| Crystal | Symmetry | Method | Remark | Result |
|---|---|---|---|---|
| rhombohedral CsRhTe2 | #166 | LDA | - | directional harmonic mean hole mass ⟨1/m_h*⟩⁻¹ 0.929 m_e |
| Sb2Sc2Se3STe2 | Cm | rVV10 | - | directional harmonic mean hole mass ⟨1/m_h*⟩⁻¹ 0.434 m_e; highest zone-center phonon frequency of the computed cell 258.8 cm⁻¹; ΔE_mix vs. Cm SbScSe2Te and Cm SbScS2Te -11.65 meV/atom |
| orthorhombic Ba2MgBi2 | #36 | vdW-DF-cx | - | directional harmonic mean hole mass ⟨1/m_h*⟩⁻¹ 0.176 m_e |
| orthorhombic BaLaAgS2Se | #63 | r2SCAN | - | directional harmonic mean hole mass ⟨1/m_h*⟩⁻¹ 0.638 m_e |
| trigonal BaNiZnCl6 | #149 | TASK | doubtful | directional harmonic mean hole mass ⟨1/m_h*⟩⁻¹ 7.424 m_e |
| Cs2InGaSe4 | C2 | LDA | doubtful | directional harmonic mean hole mass ⟨1/m_h*⟩⁻¹ 0.999 m_e |
| Al2AsSb | I-42d | PBEsol | - | directional harmonic mean hole mass ⟨1/m_h*⟩⁻¹ 0.230 m_e; Hill-averaged shear modulus G_H 33.40 GPa; modulus of elasticity (Hill average) 84.99 GPa; C11 92.88 GPa; C12 46.77 GPa |
| Sc2Br4ICl | Cm | r2SCAN+D3(BJ) | - | directional harmonic mean hole mass ⟨1/m_h*⟩⁻¹ 1.237 m_e; highest zone-center phonon frequency of the computed cell 310.3 cm⁻¹; ΔE_mix vs. C2/m ScBr2I and C2/m ScBr2Cl 3.521 meV/atom |
| monoclinic Cs4Sn4Br5Cl7 | #6 | r2SCAN | doubtful | directional harmonic mean hole mass ⟨1/m_h*⟩⁻¹ 2.479 m_e |
| orthorhombic CdHgZn2Te4 | #38 | r2SCAN | - | directional harmonic mean hole mass ⟨1/m_h*⟩⁻¹ 0.150 m_e |
| monoclinic Tl2Ga2S3Se | #8 | r2SCAN+rVV10 | - | directional harmonic mean hole mass ⟨1/m_h*⟩⁻¹ 0.653 m_e |
| rhombohedral Cd7Se6Te | #160 | TASK | - | directional harmonic mean hole mass ⟨1/m_h*⟩⁻¹ 0.400 m_e |
| monoclinic Mg2Ge3O8 | #12 | r2SCAN+D3(BJ)-ATM | - | directional harmonic mean hole mass ⟨1/m_h*⟩⁻¹ 2.681 m_e |
| K2Ca2AsP | P-4m2 | TASK | doubtful | directional harmonic mean hole mass ⟨1/m_h*⟩⁻¹ 1.821 m_e |
| rhombohedral Ga2AlB2As5 | #160 | r2SCAN+rVV10+SOC | - | directional harmonic mean hole mass ⟨1/m_h*⟩⁻¹ 0.181 m_e |
| monoclinic La2GaSbTe6 | #8 | rVV10 | - | directional harmonic mean hole mass ⟨1/m_h*⟩⁻¹ 0.553 m_e |
| monoclinic Sr2AgAuO4 | #12 | PBEsol | doubtful | directional harmonic mean hole mass ⟨1/m_h*⟩⁻¹ 1.543 m_e |
| triclinic NaGe2H3O5 | #1 | HSE06 | doubtful | directional harmonic mean hole mass ⟨1/m_h*⟩⁻¹ 2.363 m_e |
| Ba2HfS2Se2 | I4/mmm | PBEsol | doubtful | directional harmonic mean hole mass ⟨1/m_h*⟩⁻¹ 0.534 m_e |
| RbScGeBr2Cl4 | C2 | vdW-DF-cx | doubtful | directional harmonic mean hole mass ⟨1/m_h*⟩⁻¹ 3.011 m_e |
| Cs3KI4 | Cmmm | r2SCAN | doubtful | directional harmonic mean hole mass ⟨1/m_h*⟩⁻¹ 1.271 m_e |
| tetragonal Ba2AuInO4 | #123 | LAK | doubtful | directional harmonic mean hole mass ⟨1/m_h*⟩⁻¹ 0.663 m_e |
| CaAg2SnSe4 | I-4 | r2SCAN | doubtful | directional harmonic mean hole mass ⟨1/m_h*⟩⁻¹ 0.816 m_e |
| LuTiNO2 | I212121 | r2SCAN | - | directional harmonic mean hole mass ⟨1/m_h*⟩⁻¹ 0.871 m_e |